Calculated properties

| Crystal | Symmetry | Case | Method | Result |
|---|---|---|---|---|
| 4H-SiC | P63mc | (10-10) surface, 10.7 Å film, hydrogen-capped | AM05 | electron affinity 2.43 eV |
| trigonal N₃Sc₂V | P-3m1, trigonal | (10-10) slab, t_film = 10.5 Å | RPBE | work function 2.41 eV |